Task: estimate the HSE06 result for a film, in (11$\bar{2}$0) orientation, of MnCuGa (about 8 Å thick, with Ag for the outermost Cu) (remark: doubtful).
Answer: work function Φ 4.54 eV

Q: What does PBEsol give for a (1 1 0)-oriented surface of tetragonal SrRh$_{2}$SiGe [P4/nmm] (4.2 Å film)?
A: The work function Φ is 3.66 eV.

Q: What does r²SCAN give for a (0 0 1)-oriented surface of orthorhombic Cu$_{2}$InSn [Pmmn] (14.2 Å film)?
A: The work function Φ is 3.98 eV.

Task: estimate the PBEsol result for a film, in (100) orientation, of Ir$_{4}$Al (about 9 Å thick ({310} on the underlying cubic axes), with Co for the outermost Ir).
Answer: work function Φ 4.72 eV

Task: estimate the optPBE-vdW result for the (110) surface of Ir4Co5 [I4/mmm] (11.0 Å film).
Answer: work function Φ 5.23 eV

Q: What does SG4 give for a (1 1 0)-oriented surface of tetragonal V$_{3}$Cr [P4/mmm] (8.2 Å film)?
A: The work function Φ is 4.71 eV.

Q: What does HSE06 give for a (0 0 1)-oriented surface of tetragonal W$_{2}$Mo$_{5}$ [I4/mmm] (11.0 Å film)?
A: The work function Φ is 3.63 eV.

Task: estimate the v2-sregTM result for a (0 0 1)-oriented surface of tetragonal Rh$_{2}$Zn [I4/mmm] (21.9 Å film).
Answer: work function Φ 5.17 eV

Q: What does PBEsol give for a (1 1 0)-oriented surface of tetragonal Rh$_{3}$Cu$_{4}$ [I4/mmm] (9.4 Å film)?
A: The work function Φ is 5.06 eV.

Task: estimate the HSE06 result for a (11$\bar{2}$0)-oriented surface of rhombohedral YNi$_{4}$Ga$_{2}$Al [R$\bar{3}$m] (10.0 Å film).
Answer: work function Φ 4.32 eV

Task: estimate the WC result for a (11$\bar{2}$0)-oriented surface of trigonal BaYPt$_{2}$P$_{2}$ [P$\bar{3}$m1] (4.1 Å film).
Answer: work function Φ 3.02 eV

Task: estimate the HSE06 result for the neutral V$_{\mathrm{Se}}$ defect (site 4 of 4) in a sheet of Hf$_{3}$TaSe$_{8}$ (36-atom cell).
Answer: work function Φ 4.89 eV

Q: What does r2SCAN+rVV10 give for a (1 1 0)-oriented surface of tetragonal Sc$_{2}$NiAg [P4/mmm] (4.5 Å film)?
A: The work function Φ is 3.38 eV.

Q: What does HSE06 give for a (0001)-oriented surface of rhombohedral TaCo$_{2}$Ni [R$\bar{3}$m] (18.5 Å film) (remark: doubtful)?
A: The work function Φ is 4.68 eV.

Q: What does LDA give for the (110) surface of MgPd2Cu [Fm-3m] (8.6 Å film)?
A: The work function Φ is 4.45 eV.

Q: What does LDA give for a (11$\bar{2}$0)-oriented surface of rhombohedral CaPdAgZn [R3m] (8.8 Å film)?
A: The work function Φ is 4.11 eV.

Task: estimate the PBEsol result for a (0 0 1)-oriented surface of tetragonal ScMnGe [I4/mmm] (13.4 Å film).
Answer: work function Φ 3.38 eV

Task: estimate the PBEsol result for a (11$\bar{2}$0)-oriented surface of rhombohedral Hf$_{2}$CSn [R3m] (9.9 Å film).
Answer: work function Φ 3.61 eV

Task: estimate the vdW-DF3-opt1 result for a (0 1 0)-oriented surface of monoclinic La$_{2}$ZnSi [P2$_{1}$/m] (8.2 Å film).
Answer: work function Φ 2.86 eV

Task: estimate the PBEsol result for the (110) surface of BaYPt2 [P4/mmm] (5.0 Å film).
Answer: work function Φ 2.56 eV

Task: estimate the r2SCAN+D3(BJ)-ATM result for a (11$\bar{2}$0)-oriented surface of rhombohedral ScO [R$\bar{3}$m] (4.9 Å film).
Answer: work function Φ 2.88 eV

Task: estimate the HSE06 result for a (11$\bar{2}$0)-oriented surface of trigonal BaLaNi$_{2}$As$_{2}$ [P$\bar{3}$m1] (4.1 Å film).
Answer: work function Φ 3.40 eV

Q: What does mBEEF give for a neutral Se vacancy (site 2 of 2) in a sheet of Zr3S2Se4 (27-atom cell) (remark: doubtful)?
A: The work function Φ is 5.05 eV.

Q: What does rev-vdW-DF2 give for the (010) surface of LaRuSi2 [P21/m] (6.1 Å film)?
A: The work function Φ is 3.91 eV.